Within DFT (r2SCAN), Pd$_6$CdGa in P$\bar{6}$m2 (remark: doubtful: the cell and its end members may not have kept one structure) is found to have a ΔE$_{mix}$ vs. P63/mmc Pd$_3$Cd and P63/mmc Pd$_3$Ga of 17.31 meV atom⁻¹.